the gas-phase reaction B(hmds)3 → B(hmds)2 + hmds, hmds: bis(trimethylsilyl)amido
functional: ωB97M-V//PBE0-D3(BJ)
remark: not checked against measurements
bond dissociation energy at 298 K (as an enthalpy): 466.9 kJ/mol
ΔG (298 K, 1 bar): 370 kJ/mol
ΔG (500 K, 1 bar): 309 kJ/mol
ΔG (700 K, 1 bar): 249 kJ/mol

gas-phase reaction GaMe2(SH) → GaMe2 + SH
functional: r2SCAN-D4//PBE0-D3(BJ)
remark: not checked against measurements
bond dissociation energy at 298 K (as an enthalpy): 366.3 kJ/mol

the gas-phase reaction Pb(OH) → Pb + OH
functional: CCSD(T)//PBE0-D3(BJ)
remark: not checked against measurements; spin-orbit coupling is treated only roughly
bond dissociation energy at 298 K (as an enthalpy): 266.6 kJ/mol

the gas-phase reaction InF3(NHMe2) → InF3 + HNMe2
functional: r2SCAN-D4//PBE0-D3(BJ)
remark: this method missed its lab check
bond dissociation energy at 298 K (as an enthalpy): 158.8 kJ/mol

the gas-phase reaction AlMe2(NSi2H6) → AlMe2 + NSi2H6, NSi2H6: disilylamido
functional: ωB97M-V//PBE0-D3(BJ)
remark: not checked against measurements
bond dissociation energy at 298 K (as an enthalpy): 491.7 kJ/mol
ΔG (298 K, 1 bar): 436 kJ/mol
ΔG (500 K, 1 bar): 398 kJ/mol
ΔG (700 K, 1 bar): 361 kJ/mol

gas-phase reaction SbBr2 → SbBr + Br
functional: r2SCAN-D4//PBE0-D3(BJ)
bond dissociation energy at 298 K (as an enthalpy): 267.5 kJ/mol

gas-phase reaction GeCl2(NH2)2 → GeCl(NH2)2 + Cl
functional: r2SCAN-D4//PBE0-D3(BJ)
bond dissociation energy at 298 K (as an enthalpy): 391.3 kJ/mol

gas-phase reaction Si(NMe2)(OMe)3 → Si(NMe2)(OMe)2 + OMe
functional: PBE0-D3(BJ)
remark: not checked against measurements
bond dissociation energy at 298 K (as an enthalpy): 479.7 kJ/mol
ΔS(298 K, 1 bar) for the reaction: 180 J/(mol K)

gas-phase reaction Hf(GeH3)(NMe2)3 → Hf(NMe2)3 + GeH3
functional: CCSD(T)//PBE0-D3(BJ)
remark: not checked against measurements
bond dissociation energy at 298 K (as an enthalpy): 307.8 kJ/mol

gas-phase reaction AlCl2(NHMe) → AlCl2 + NHMe
functional: r2SCAN-D4//PBE0-D3(BJ)
remark: not checked against measurements
bond dissociation energy at 298 K (as an enthalpy): 387.2 kJ/mol

the gas-phase reaction Zr(nBu)(NMe2)3 → Zr(NMe2)3 + nBu
functional: ωB97M-V//PBE0-D3(BJ)
remark: not checked against measurements
bond dissociation energy at 298 K (as an enthalpy): 296.3 kJ/mol
ΔG (298 K, 1 bar): 238 kJ/mol
ΔG (500 K, 1 bar): 196 kJ/mol
ΔG (700 K, 1 bar): 155 kJ/mol

gas-phase reaction BiCl2 → BiCl + Cl
functional: PBE0-D3(BJ)
remark: not checked against measurements; spin-orbit coupling is treated only roughly
bond dissociation energy at 298 K (as an enthalpy): 263.2 kJ/mol
ΔS(298 K, 1 bar) for the reaction: 101 J/(mol K)

gas-phase reaction W(CO)5(NH3) → W(CO)4(NH3) + CO
functional: CCSD(T)//PBE0-D3(BJ)
bond dissociation energy at 298 K (as an enthalpy): 165.4 kJ/mol

gas-phase reaction CuCl(N2) → CuCl + N2
functional: CCSD(T)//PBE0-D3(BJ)
bond dissociation energy at 298 K (as an enthalpy): 116.8 kJ/mol

gas-phase reaction GeMe3Br → GeMe2Br + Me
functional: r2SCAN-D4//PBE0-D3(BJ)
bond dissociation energy at 298 K (as an enthalpy): 305.4 kJ/mol

gas-phase reaction PPh3 → PPh2 + Ph
functional: ωB97M-V//PBE0-D3(BJ)
remark: not checked against measurements
bond dissociation energy at 298 K (as an enthalpy): 344.6 kJ/mol
ΔG (298 K, 1 bar): 284 kJ/mol
ΔG (500 K, 1 bar): 241 kJ/mol
ΔG (700 K, 1 bar): 197 kJ/mol

gas-phase reaction NbCl5(thf) → NbCl5 + THF, thf: tetrahydrofuran
functional: r2SCAN-D4//PBE0-D3(BJ)
remark: not checked against measurements
bond dissociation energy at 298 K (as an enthalpy): 88.6 kJ/mol

gas-phase reaction ReBr(CO)5 → ReBr(CO)4 + CO
functional: ωB97M(2)//PBE0-D3(BJ)
remark: not checked against measurements
bond dissociation energy at 298 K (as an enthalpy): 134.8 kJ/mol

gas-phase reaction W(CO)5(thf) → W(CO)5 + THF, thf: tetrahydrofuran
functional: PBE0-D3(BJ)
remark: this method missed its lab check
bond dissociation energy at 298 K (as an enthalpy): 117.4 kJ/mol
ΔS(298 K, 1 bar) for the reaction: 164 J/(mol K)

gas-phase reaction Pt(PMe3)3 → Pt(PMe3)2 + PMe3
functional: ωB97M-V//PBE0-D3(BJ)
remark: not checked against measurements
bond dissociation energy at 298 K (as an enthalpy): 100.4 kJ/mol
ΔG (298 K, 1 bar): 54 kJ/mol
ΔG (500 K, 1 bar): 20 kJ/mol
ΔG (700 K, 1 bar): -13 kJ/mol

gas-phase reaction GaCl(NH2)2 → Ga(NH2)2 + Cl
functional: ωB97M(2)//PBE0-D3(BJ)
remark: not checked against measurements
bond dissociation energy at 298 K (as an enthalpy): 444.3 kJ/mol

gas-phase reaction ReCp(CO)2(NMe3) → ReCp(CO)2 + NMe3
functional: r2SCAN-D4//PBE0-D3(BJ)
remark: not checked against measurements
bond dissociation energy at 298 K (as an enthalpy): 173.0 kJ/mol

gas-phase reaction AlMe2(OtBu) → AlMe2 + OtBu
functional: CCSD(T)//PBE0-D3(BJ)
remark: not checked against measurements
bond dissociation energy at 298 K (as an enthalpy): 501.2 kJ/mol

gas-phase reaction CoCl2(CO) → CoCl2 + CO
functional: ωB97M(2)//PBE0-D3(BJ)
remark: this method missed its lab check; a ground state's spin is unsure
bond dissociation energy at 298 K (as an enthalpy): 40.5 kJ/mol